Simulation summary

Task: estimate the r2SCAN result for Ir2Ag (I4/mmm).
Answer: mean density of states in a window of roughly ±0.2 eV centred on EF 0.765 states/eV per atom, mean magnitude of the group velocity on the Fermi surface 3.957 10⁵ m/s, direction-averaged ωp 5.161 eV, Drude plasma frequency for light polarized in the basal plane 5.512 eV, free-carrier plasma energy in the c direction 4.377 eV and bulk resistivity × MFP, directional mean 10.05 10⁻¹⁶ Ω m²

Task: estimate the PBEsol result for W3RuN4 (P-3m1).
Answer: mean density of states in a window of roughly ±0.2 eV centred on EF 0.538 states/eV per atom